DFT results

r2SCAN predicts that an O atom (bonded to 1 In, 1 Ga and 2 Zn at 1.87 to 2.39 Å) in amorphous InGaZnO4 (cooled at 270 K/ps) (defect-free, quenched sample 2) (remark: such values missed their lab check; a learned potential made the glass) has a ¹⁷O C_Q of 1.75 MHz and an EFG tensor asymmetry of 0.59.